DFT results

[HSE06] α-Al2O3, Mg_Al-Zr_Al, charge +1, spin 1/2, about C1 symmetry, nucleus: O with 3 Al at 1.84 to 2.02 Å and 1 Mg at 2.37 Å, with the most spin: a_iso(¹⁷O) = -50.3 MHz, ¹⁷O dipolar hyperfine coupling T (A∥ = a_iso + 2T) = -96.6 MHz, e²qQ/h for ¹⁷O = -10.3 MHz, electric field gradient asymmetry parameter = 0.31, Voronoi spin population of the atom = 0.609 electrons, s contribution to the site's PAW-sphere spin magnetisation = 0.011 electrons
[r²SCAN on HSE06 geometries] orthorhombic HfO2 in Pca21, Si_Hf-O_i, charge -1, spin 1/2, about C1 symmetry, nucleus: O with 1 O at 1.98 Å and 3 Hf at 2.03 to 2.19 Å, 1.98 Å from the atom with the most spin (remark: this charge is never the stable one; the electron may be partly the host's own; in a test radical the isotropic part was over 25% off the all-electron value): a_iso(¹⁷O) = -84.6 MHz, ¹⁷O dipolar hyperfine coupling T (A∥ = a_iso + 2T) = -74.2 MHz
[DD-PBE0 on HSE06 geometries] monoclinic ZrO2, Cl_O-V_O, charge 0, spin 1/2, on the O site with 3 Zr at a mean 2.09 Å and the O site with 3 Zr at a mean 2.09 Å, about C1 symmetry, nucleus: O with 4 Zr at 2.14 to 2.27 Å, 3.78 Å from the atom with the most spin: a_iso(¹⁷O) = -1.41 MHz, ¹⁷O dipolar hyperfine coupling T (A∥ = a_iso + 2T) = -2.46 MHz, e²qQ/h for ¹⁷O = -0.54 MHz, Voronoi spin population of the atom = 0.031 electrons
[r²SCAN on HSE06 geometries] ordered Hf0.5Zr0.5O2 in Pc, Al_Zr-F_O, polar orthorhombic phase, Hf and Zr in alternate (001) planes, charge +1, spin 1/2, on the O site with 2 Hf and 1 Zr at a mean 2.11 Å, about C1 symmetry, nucleus: O with 1 Al at 1.89 Å, 1 Hf at 2.30 Å and 1 Zr at 2.60 Å, with the most spin (remark: a lower, rearranged state exists; in a test radical the isotropic part was over 25% off the all-electron value): a_iso(¹⁷O) = -89.1 MHz, ¹⁷O dipolar hyperfine coupling T (A∥ = a_iso + 2T) = -103 MHz